migration of the complex of substitutional Ti and a vacancy on Rh sites along the Σ3 (111) symmetric tilt grain boundary about [1-10] in CsCl-structured RhAl / RPBE (remark: not checked against measurements; not relaxed in its magnetic state) / defect formation energy at the boundary minus that of the same defect in bulk RhAl: -1.57 eV